Computed values

the reaction Ti(CH3NCH2)(N(CH3)2)* → Ti(N(CH3)2)* + CH3NCH2* on Si-terminated C54-TiSi2(111)
functional: harmonic transition-state theory on r2SCAN+rVV10//rev-vdW-DF2
remark: the same calculation in rev-vdW-DF2 missed its lab check on barriers
200 °C forward rate constant, log10(k/s⁻¹): 3.5
300 °C forward rate constant, log10(k/s⁻¹): 5.1
400 °C forward rate constant, log10(k/s⁻¹): 6.2
log10 of the backward rate constant in site⁻¹ s⁻¹ at 300 °C and unit coverages: 2.0

isolated P⁰–Sb⁰ atom pair, lowest electronic state found, relative to the separate atoms
functional: scalar-relativistic MP2
remark: not checked against measurements; less sure, as one determinant describes the pair poorly; the basis may hold a barely bound electron too tightly
V(r = 0.4 Å): 2636.0 eV

A15 Mo3Ir, r2SCAN structure
functional: r2SCAN
remark: the lattice has imaginary phonons at 295 K in one or more functionals
G/A (ballistic) across (001): 0.758 ×10¹⁵ S/m²
G/A (ballistic) across (110): 0.835 ×10¹⁵ S/m²
G/A (ballistic) across (111): 0.885 ×10¹⁵ S/m²

H-transfer step from adsorbed CCHCH2CCCH2CHC to the Ir(211) surface, CCHCH2CCCH2CHC* → CCHCH2CCCHCHC* + H*
functional: harmonic transition-state theory on optB88-vdW//rev-vdW-DF2
remark: the same calculation in rev-vdW-DF2 missed its lab check on barriers
200 °C forward rate constant, log10(k/s⁻¹): 9.0
300 °C forward rate constant, log10(k/s⁻¹): 9.8
400 °C forward rate constant, log10(k/s⁻¹): 10.4
log10 of the backward rate constant in site⁻¹ s⁻¹ at 300 °C and unit coverages: 3.3